First-principles data

Crystal & Space group & Theory & Density of states within about 0.4 eV of the Fermi energy [states/eV per atom] \\
\hline
NbRh2Cu & P4/mmm & GAM & 0.346 \\